First-principles data

* Magnéli phase Ti9O17, biaxial ε∥ = -2%, (010) plane: DFT-HSE06 (remark: doubtful: the cell isn't fully relaxed) calculated band gap 0.0 eV
* MgZnNa4Si2Se8 (space group Amm2), at 1 GPa: mBJ (remark: doubtful) hole mass (harmonic mean over directions) 1.231 m_e
* BaLa2Hg4 (space group No. 71): SevenNet-l3i5 (machine-learned potential) volume 33 Å³ per atom
* Ru9Pt (space group No. 187), under an applied pressure of 2.5 GPa: DFT-r2SCAN volume 14 Å³ per atom